formula  case  functional  remark  isotropic ⁷³Ge hyperfine constant [MHz]  ⁷³Ge anisotropic hf coupling A_aniso (A∥ = A_iso + 2A_aniso) [MHz]
diamond-cubic Ge  gallium–vacancy pair, at the measured lattice, charge 0, spin 1/2, about Cs symmetry, nucleus: Ge with 3 Ge at 2.47 to 2.48 Å, with the most spin  HSE06  sensitive to the k-mesh; rough, as it's sensitive to the k-mesh; the isotropic part lacks core polarization  -195  -17.3